r²SCAN predicts that an O atom (bonded to 2 In, 1 Ga and 1 Zn; 3.11 Å from the defect) at interstitial H (charge -1; as H on metal; nearest metals Zn at 1.6 Å, In at 2.4 Å, Ga at 2.9 Å, In at 3.0 Å and In at 3.0 Å) in amorphous In-Ga-Zn oxide (In:Ga:Zn = 4:1:1) (remark: not checked against measurements; a learned potential made the glass; usually not the lowest form at this charge; without the cell's charged background, about 0.2 eV higher per unit of positive charge; with the core hole its sign may differ) has an initial-state contribution to the O 1s binding energy shift from the average over O atoms in the defect-free film of -0.08 eV and an O 1s BE shift (initial state only, same atom, defective minus pristine) of 0.28 eV.